Calculated properties

Crystal; System; Functional; Remark; Morse-corrected vibrational frequency [1/cm]
α-cristobalite SiO2(101) with a single-silanol density of 4.9 nm⁻²; band of the O-H stretch of hydrogen-bonded OH bonded to Si (one mode per cell) at the reacting site after the step O-SiMe3* + HfCl4 → O-HfCl3* + SiMe3Cl (earlier: SiMe3(NMe2) binds at O-H and loses NMe2 as HNMe2), 1.6 nm² cell; r2SCAN+rVV10; "such values missed their lab check in r2SCAN+rVV10; the product may have lower forms; rough for a hydrogen-bonded group"; 3418
hydroxylated monoclinic ZrO2(001) (bridging OH density 7.5 nm⁻²); band of the O-H stretch of hydrogen-bonded OH bonded to two Zr (3 modes per cell) at the reacting site before the step O-H* + MoO2Cl2 → O-MoO2Cl* + HCl, 1.1 nm² cell; r2SCAN+rVV10; "such values missed their lab check in r2SCAN+rVV10; rough for a hydrogen-bonded group"; 3327
hydroxylated hexagonal La2O3(0001), with 10.0 OH per nm²; "band of the O-H stretch of weakly hydrogen-bonded OH bonded to two La (mixed with the O-H stretch of OH bonded to three La; one mode per cell), 1.2 nm² cell"; r2SCAN+rVV10; "such values missed their lab check in r2SCAN+rVV10; one of several forms of this termination; rough for a hydrogen-bonded group"; 3609